Calculated properties

compound  symmetry  case  theory  remark  result
Mn2Ti2CSi2  I4/mmm  -  r2SCAN meta-GGA  doubtful  lowest q = 0 optical phonon frequency ν$_{opt}$ (minus sign if imaginary) 151.9 cm-1
PdCo$_{4}$Sc$_{5}$  P4/mmm, no. 123  (001) biaxial strain, ε = -3%  r2SCAN meta-GGA  -  electronic density of states near the Fermi level (within about 0.2 eV) 0.337 states/eV per atom; mean in-plane stress (negative in compression) -7.239 GPa
C$_{24}$H$_{12}$B$_{2}$N$_{4}$S$_{4}$  P-1, no. 2  pressurized to 0.5 GPa  r²SCAN+D3(BJ)  -  computed lowest direct bandgap 0.717 eV
Si6CSn4Ge  P1  -1% biaxial strain in the (010) plane  PET-MAD-S 1.6 (machine-learned potential)  -  elastic strain energy 2.267 meV/atom; mean in-plane stress (negative in compression) -1.601 GPa
B$_{5}$P$_{2}$AsSb$_{2}$  C2, no. 5  -  MACE-MPA-0 (machine-learned potential)  -  average volume per atom 14.7 Å³/atom
Fe$_{2}$Mn$_{2}$Sc$_{4}$Si$_{3}$Ge  Pm, no. 6  -  r2SCAN meta-GGA  -  shortest Ge nearest-neighbour distance 2.524 Å; longest Ge bond length in the first coordination shell 2.797 Å
Al$_{5}$InAs$_{3}$P$_{3}$  P3m1, no. 156  pressurized to 3 GPa  PBEsol+D3(BJ)  -  average volume per atom 21.1 Å³/atom
Ca2Ag2ZnNi7  Pm  -  MACE-MPA-0 (machine-learned potential)  -  bulk modulus 97 GPa
triuranium silicide (U$_{3}$Si)  I4/mcm, no. 140  (100) biaxial strain, ε = +1.2%  PET-MAD-S 1.6 (machine-learned potential)  -  elastic strain energy 4.400 meV/atom; mean in-plane stress (negative in compression) 3.013 GPa
Ni$_{5}$Co  P4/mmm, no. 123  (001) biaxial strain, ε = +1%  DFT (PBEsol)  -  average volume per atom 10.5 Å³/atom
Al$_{4}$Mn$_{8}$TiTa$_{3}$  Pm-3m, no. 221  -  r2SCAN meta-GGA  doubtful  electronic density of states near the Fermi level (within about 0.4 eV) 0.636 states/eV per atom; spin polarization near the Fermi level -6.27 %; largest local spin magnetic moment μ$_{spin}$ 3.012 μB
BiCoRbCl$_{6}$  P312, no. 149  opposite spins on successive (10-11) layers  DFT (PBEsol)  -  largest local spin magnetic moment μ$_{spin}$ 2.441 μB; E − E(FM start) 34.55 meV per Co atom